Calculated properties

According to DFT (r2SCAN), a neutral vacancy on the iridium sublattice in AlFeIrNb (space group F-43m, cubic) (32-atom host supercell) has a DOS within ~0.4 eV of EF of 0.467 states/eV per atom, a degree of spin polarisation around EF of 41.93 %, a total spin magnetic moment of the cell of 5.011 μ_B and a largest on-site spin moment of 1.607 μ_B.

At the hybrid DFT (HSE06) level, Au2Ni7 (space group P-31m, trigonal) shows a DOS within ~0.4 eV of EF of 0.296 states/eV per atom, a degree of spin polarisation around EF of -41.02 % and a largest on-site spin moment of 0.961 μ_B.

According to DFT (PBEsol), AlGaGe2O7 (space group Cc, monoclinic) has a ΔEf of -2.09 eV per atom.

According to DFT (r2SCAN), the (11-20) facet of AgCo2Cu (space group R3m, rhombohedral) (6.5-Å-thick slab) has an average nearest-neighbor distance ⟨dNN⟩ of 2.424 Å, a film thickness measured between the outermost atomic centers of 5.863 Å and a separation of the closest pair of atoms of 2.276 Å.